Q: What does RPBE give for GB diffusion of C in bcc Nb (along the Σ5(310)[001] STGB) (remark: the same calculation in r2SCAN missed its lab check)?
A: The segregation energy relative to the most stable site in bulk Nb (negative = favourable) is -1.00 eV.